monoclinic zirconium oxide, pair made of a silicon substitutional on zirconium and a silicon substitutional on zirconium (SiZr–SiZr), charge +1, spin 1/2, about C1 symmetry, nucleus: Si with 4 O at 1.64 to 1.66 Å, part of the defect, 2.89 Å from the atom with the most spin / PBEsol on HSE06 geometries / ∫(ρ↑ − ρ↓) dV over the atom's Voronoi cell -0.002 electrons